At the r2SCAN+rVV10 level, the etch step (*Si)SiBr3 + HBr(g) → *SiH + SiBr4(g) (HBr breaking the last Si-Si back bond; once the site has reacted with 2 HBr) on (2×1)-reconstructed Si(100) surface with each dimer atom capped by a single H (periodic slab with a lateral area of 1.18 nm²) (remark: not checked against measurements) shows a ΔE_ads prior to reaction (< 0 when bound) of -0.22 eV.